Calculated properties

amorphous Si3N4 with 4.3 NH2 and 4.3 NH per nm², bis(cyclopentadienyl)dimethylhafnium adsorbed on a full inhibitor layer of acetic acid (bound by AcOH + NH2* → C2H3O2* + NH3; 4.3 per nm²), 1.16 nm² cell; transition-state theory on ωB97M-V//r2SCAN+rVV10 (remark: not checked against measurements; one patch of a glass that a learned potential made; the slab has a lower form; with estimated vibrations); Arrhenius activation energy of molecular desorption (250 °C) 0.88 eV; log10 of the rate constant of molecular desorption in s⁻¹ (150 °C) 7.2; log10 of the rate constant of molecular desorption in s⁻¹ (250 °C) 9.3; log10 of the rate constant of molecular desorption in s⁻¹ (350 °C) 10.6
clean TiN(100) surface, MoO2Cl2 adsorbed on a full inhibitor layer of butanal (bound by butanal → C4H7O* + ½ H2; 5.6 per nm²), less one molecule per cell,, surface cell area 1.78 nm²; transition-state theory on r2SCAN+rVV10 (remark: not checked against measurements; with estimated vibrations); Arrhenius activation energy of molecular desorption (400 °C) 2.11 eV; log10 of the prefactor of molecular desorption in s⁻¹ (400 °C) 19.1; log10 of the rate constant of molecular desorption in s⁻¹ (250 °C) -1.3; log10 of the rate constant of molecular desorption in s⁻¹ (400 °C) 3.3; log10 of the rate constant of molecular desorption in s⁻¹ (550 °C) 6.2
amorphous SiO2 with 4.1 Si-CH3 per nm², (dimethylamino)trimethylsilane adsorbed, 1.45 nm² cell; transition-state theory on r2SCAN+rVV10 (remark: not checked against measurements; one patch of a glass that a learned potential made; the slab may have a lower form); Arrhenius activation energy of molecular desorption (250 °C) 0.50 eV; log10 of the prefactor of molecular desorption in s⁻¹ (250 °C) 17.2; log10 of the rate constant of molecular desorption in s⁻¹ (150 °C) 11.2; log10 of the rate constant of molecular desorption in s⁻¹ (250 °C) 12.4
clean ruthenium (0001) surface, tricarbonyl(trimethylenemethane)ruthenium adsorbed on a full inhibitor layer of aniline (bound by aniline → C6H6N* + ½ H2; 1.9 per nm²), surface cell area 1.57 nm²; transition-state theory on optB88-vdW//r2SCAN+rVV10 (remark: not checked against measurements; with estimated vibrations); Arrhenius activation energy of molecular desorption (250 °C) 3.21 eV; log10 of the rate constant of molecular desorption in s⁻¹ (150 °C) -20.1; log10 of the rate constant of molecular desorption in s⁻¹ (250 °C) -12.7; log10 of the rate constant of molecular desorption in s⁻¹ (350 °C) -7.8
a-Al2O3 slab with 7.2 surface OH per nm², RuO4 adsorbed, surface cell area 1.11 nm²; transition-state theory on ωB97M-V//r2SCAN+rVV10 (remark: not checked against measurements; includes a surface proton's move; one patch of a glass that a learned potential made; the slab has a lower form); Arrhenius activation energy of molecular desorption (250 °C) 0.71 eV; log10 of the rate constant of molecular desorption in s⁻¹ (150 °C) 7.4; log10 of the rate constant of molecular desorption in s⁻¹ (250 °C) 9.1; log10 of the rate constant of molecular desorption in s⁻¹ (350 °C) 10.2; log10 of the rate constant of molecular desorption in s⁻¹ (450 °C) 10.9
a-Ta2O5 slab with 4.7 surface OH per nm², HfCl4 adsorbed on a full inhibitor layer of butylphosphonic acid (bound by BuPO3H2 + OH* → PC4H10O3* + H2O; 4.7 per nm²), less one molecule per cell,, surface cell area 1.27 nm²; transition-state theory on r2SCAN+rVV10 (remark: not checked against measurements; one patch of a glass that a learned potential made; the reference layer relaxed to a lower form; the slab has a lower form; with estimated vibrations); Arrhenius activation energy of molecular desorption (250 °C) 1.67 eV; log10 of the prefactor of molecular desorption in s⁻¹ (250 °C) 17.5; log10 of the rate constant of molecular desorption in s⁻¹ (150 °C) -2.4; log10 of the rate constant of molecular desorption in s⁻¹ (250 °C) 1.4; log10 of the rate constant of molecular desorption in s⁻¹ (350 °C) 3.9
hydroxylated m-ZrO2(-111) slab carrying 4.5 bridging OH per nm², HfCl4 adsorbed, surface cell area 1.33 nm²; transition-state theory on HSE06-D3(BJ)//r2SCAN+rVV10 (remark: not checked against measurements; includes a rearrangement of the surface); Arrhenius activation energy of molecular desorption (250 °C) 3.78 eV; log10 of the rate constant of molecular desorption in s⁻¹ (150 °C) -27.7; log10 of the rate constant of molecular desorption in s⁻¹ (250 °C) -19.1; log10 of the rate constant of molecular desorption in s⁻¹ (350 °C) -13.2; log10 of the rate constant of molecular desorption in s⁻¹ (450 °C) -9.0
bare (001) face of TiSi2 in the C54 structure (Strukturbericht notation), tetrakis(tert-butoxo)hafnium adsorbed, surface cell area 1.57 nm²; transition-state theory on rev-vdW-DF2//r2SCAN+rVV10 (remark: not checked against measurements; the slab has a lower form); Arrhenius activation energy of molecular desorption (250 °C) 3.15 eV; log10 of the rate constant of molecular desorption in s⁻¹ (150 °C) -13.0; log10 of the rate constant of molecular desorption in s⁻¹ (250 °C) -5.8; log10 of the rate constant of molecular desorption in s⁻¹ (350 °C) -1.0; log10 of the rate constant of molecular desorption in s⁻¹ (450 °C) 2.5
clean molybdenum (110) surface, tricarbonyl(trimethylenemethane)ruthenium adsorbed, surface cell area 1.12 nm²; transition-state theory on optB88-vdW//r2SCAN+rVV10 (remark: not checked against measurements; the adsorbed molecule has a nearly broken bond); Arrhenius activation energy of molecular desorption (250 °C) 5.00 eV; log10 of the rate constant of molecular desorption in s⁻¹ (150 °C) -39.4; log10 of the rate constant of molecular desorption in s⁻¹ (250 °C) -27.9; log10 of the rate constant of molecular desorption in s⁻¹ (350 °C) -20.2; log10 of the rate constant of molecular desorption in s⁻¹ (450 °C) -14.7
clean tungsten (110) surface, HfCl4 adsorbed on a full inhibitor layer of pyridine (bound by pyridine → C5H4N* + ½ H2; 4.7 per nm²), less one molecule per cell,, surface cell area 1.48 nm²; transition-state theory on rev-vdW-DF2//r2SCAN+rVV10 (remark: not checked against measurements; the inhibitors move aside, over an unknown barrier; with estimated vibrations); Arrhenius activation energy of molecular desorption (250 °C) 2.32 eV; log10 of the rate constant of molecular desorption in s⁻¹ (150 °C) -9.4; log10 of the rate constant of molecular desorption in s⁻¹ (250 °C) -4.1; log10 of the rate constant of molecular desorption in s⁻¹ (350 °C) -0.5
a-TiO2 slab with 4.1 surface OH per nm², (dimethylamino)trimethylsilane adsorbed, surface cell area 1.46 nm²; transition-state theory on HSE06-D3(BJ)//r2SCAN+rVV10 (remark: not checked against measurements; one patch of a glass that a learned potential made); Arrhenius activation energy of molecular desorption (250 °C) 1.14 eV; log10 of the rate constant of molecular desorption in s⁻¹ (150 °C) 5.5; log10 of the rate constant of molecular desorption in s⁻¹ (250 °C) 8.2; log10 of the rate constant of molecular desorption in s⁻¹ (350 °C) 9.9; log10 of the rate constant of molecular desorption in s⁻¹ (450 °C) 11.1
clean copper (111) surface, HfCl4 adsorbed on a full inhibitor layer of 2,2,6,6-tetramethyl-3,5-heptanedione (enol) (bound by Hthd → C11H19O2* + ½ H2; 1.3 per nm²), surface cell area 1.48 nm²; transition-state theory on r2SCAN+rVV10 (remark: not checked against measurements; the inhibitors move aside, over an unknown barrier; with estimated vibrations); Arrhenius activation energy of molecular desorption (250 °C) 0.43 eV; log10 of the prefactor of molecular desorption in s⁻¹ (250 °C) 16.5; log10 of the rate constant of molecular desorption in s⁻¹ (150 °C) 11.3; log10 of the rate constant of molecular desorption in s⁻¹ (250 °C) 12.3; log10 of the rate constant of molecular desorption in s⁻¹ (350 °C) 13.0